Computed values

(001) KAt surface in Fm-3m, 14.4 Å thick film; TM; ionization potential (IP) 5.41 eV
(110) ordered In₀.₅Ga₀.₅As₀.₅Sb₀.₅ surface in P222₁, 4.3 Å thick film; HSE12+SOC; ionization potential (IP) 5.50 eV